Simulation summary

compound & case & theory & remark & upper bound on the rate constant as log10(k/s⁻¹), 300 °C, 100 Pa N2 \\
\hline
gas-phase reaction Ir(EtCp)(cod) → Ir(EtCp) + cod & cod: 1,5-cyclooctadiene & a collision-limit estimate on PBE0-D3(BJ) with Lindemann falloff & not checked against measurements; the products need a change of spin & -23.3 \\
gas-phase reaction Ru(cod)(CO)3 → Ru(CO)3 + cod & cod: 1,5-cyclooctadiene & a collision-limit estimate on ωB97M(2)//PBE0-D3(BJ) with Lindemann falloff & not checked against measurements & -4.6 \\
the gas-phase reaction CH3NNH → CH3NN + H & - & a collision-limit estimate on ωB97M(2)//PBE0-D3(BJ) with Lindemann falloff & not checked against measurements & -9.7 \\
gas-phase reaction Nb((CH3)3CN)(N(CH3)2)3 → Nb((CH3)3CN)(N(CH3)2)2 + N(CH3)2 & - & a collision-limit estimate on ωB97M-V//PBE0-D3(BJ) with Lindemann falloff & not checked against measurements & -11.1 \\
gas-phase reaction CF2O → CFO + F & - & a collision-limit estimate on CCSD(T)//PBE0-D3(BJ) with Lindemann falloff & not checked against measurements & -32.8 \\
gas-phase reaction BH3 → BH2 + H & - & a collision-limit estimate on ωB97M(2)//PBE0-D3(BJ) with Lindemann falloff & not checked against measurements & -28.5 \\
the gas-phase reaction CH3NCNCH3 → CH3NC + CH3N & - & a collision-limit estimate on CCSD(T)//PBE0-D3(BJ) with Lindemann falloff & not checked against measurements; the products need a change of spin & -11.0 \\
gas-phase reaction WO2Br2 → WO2Br + Br & - & a collision-limit estimate on ωB97M-V//PBE0-D3(BJ) with Lindemann falloff & not checked against measurements & -17.2 \\
the gas-phase reaction Rh(CH2CHCHCH2)Cp → RhCp + CH2CHCHCH2 & - & a collision-limit estimate on CCSD(T)//PBE0-D3(BJ) with Lindemann falloff & not checked against measurements; the products need a change of spin & -11.7 \\
the gas-phase reaction WOF4 → WF4 + O & - & a collision-limit estimate on ωB97M(2)//PBE0-D3(BJ) with Lindemann falloff & not checked against measurements; the products need a change of spin & -45.5 \\
gas-phase reaction Ir(EtCp)(cod) → Ir(cyclo[C(CH2)CHCHCHCH])(cod) + CH3 & cod: 1,5-cyclooctadiene & a collision-limit estimate on ωB97M(2)//PBE0-D3(BJ) with Lindemann falloff & not checked against measurements & -12.2 \\
gas-phase reaction N2 → 2 N & - & a collision-limit estimate on r2SCAN-D4//PBE0-D3(BJ) with Lindemann falloff & not checked against measurements & -75.9 \\